At the DFT (r2SCAN) level, a dilute S solute in antiperovskite Mn₃SnN (#221) (remark: it replaces N) shows a solution energy at the solubility limit of 1.68 eV and a volume change ΔV of 21.2 Å³ per solute atom.
According to DFT (r2SCAN), a dilute Ni solute in CePd₂Si₂ (#139) (remark: it replaces Pd) has a solution energy at the solubility limit of 0.21 eV and a volume change ΔV of -5.5 Å³ per solute atom.
At the DFT (r2SCAN) level, a dilute Al solute in Ta₂Ni₂₁B₆ (#225) (remark: it replaces Ta) shows a solution energy at the solubility limit of 0.03 eV and a volume change ΔV of -2.5 Å³ per solute atom.
According to DFT (r2SCAN), a dilute As solute in CoNi₃Si₈ (#221) (remark: it replaces Si) has a solution energy at the solubility limit of 1.08 eV and a volume change ΔV of 6.4 Å³ per solute atom.